Simulation summary

iron vanadium oxide (FeVO4) [Cmmm, #65], under an applied pressure of 15 GPa
functional: PBEsol
unit-cell edge length a: 6.170 Å
b-axis length: 6.194 Å
cell parameter along the c axis: 2.723 Å
D_calc: 5.450 g/cm^3
nearest-neighbor distance averaged over all atoms: 1.839 Å
mean bond length between the Fe site and its 6 nearest neighbours: 1.836 Å
observed: FeVO4 (P-1) at ambient pressure: density 3.6 g/cm³

gold oxide (AuO2) [Fm-3m, #225]
functional: PBEsol
remark: doubtful: it includes the strain energy of another functional's geometry
ΔE (vs. Cmcm phase): 233.1 meV atom⁻¹

gallium aluminum nitride (GaAlN2) [P3m1, #156]
functional: PBEsol+D3
G_VRH: 112.7 GPa
Hill Young's modulus E_H: 284.6 GPa
elastic modulus C11: 367.5 GPa
elastic modulus C12: 137.6 GPa
elastic modulus C13: 100.5 GPa

niobium tungsten molybdenum selenide (NbWMo2Se8) [Pmm2, #25], under biaxial strain of +1.5% in the (010) plane
functional: rev-vdW-DF2
volume: 22 Å³/atom

titanium hafnium silicide (TiHfSi4) [F222, #22]
functional: PBE
volume: 15 Å³/atom

scandium gallium aluminum nitride (Sc3Ga2AlN6) [P3m1, #156], under biaxial strain of +1.5% in the (0001) plane
functional: PBE
unit-cell edge length a: 3.409 Å
cell parameter along the c axis: 15.72 Å
D_calc: 4.044 g/cm^3
nearest-neighbor distance averaged over all atoms: 2.003 Å
shortest N–neighbor distance in the first coordination shell: 1.913 Å
longest N bond length in the first coordination shell: 2.154 Å

cadmium zinc sulfide (CdZnS2) [P-4m2, #115]
functional: PBE+D4+SOC
CBM effective mass: 0.15 m₀

calcium germanide (Ca2Ge) [P63/mmc, #194]
functional: PBE
ΔE_f: -0.6 eV/atom